Simulation summary

compound	space group	theory	remark	bulk modulus divided by modulus of rigidity	longitudinal wave velocity [km/s]	sound velocity vT (shear mode) [km/s]	mean sound speed [km/s]	Debye characteristic temperature [K]	amorphous limit of the lattice thermal conductivity [W/(m K)]
Ca2GaRhO5	No. 36	DFT (r2SCAN)	-	2.00	6.09	3.34	3.72	488	1.4
ZrPtZn2	No. 216	DFT (r2SCAN)	metallic, and in good metals electrons carry most of the heat	5.54	4.17	1.59	1.80	212	0.64
BaRhSbO6	No. 149	DFT (r2SCAN)	-	2.51	5.13	2.62	2.93	351	0.93
TiMnGe	P-62m	DFT (r2SCAN)	metallic, and in good metals electrons carry most of the heat	1.51	5.81	3.45	3.82	458	1.1